Cs4HfS4 (I-42m); hybrid DFT (HSE06); calculated electronic band gap 4.04 eV
HoPd2Ge (Pnma); DFT (r2SCAN) (remark: 4f levels left out); calculated electronic band gap 0.00 eV